First-principles data

Sc₅Ge₃ (space group P6₃/mcm), In substitutional on Sc (InSc) (8-fold site), 1 of 20 replaced | HSE06 | substitutional energy: 1.90 eV
HfNbPd (100) (space group P4/nmm), 8.5 Å slab | LDA | D(E) averaged from about 0.2 eV below to about 0.2 eV above E_F: 0.859 states/eV per atom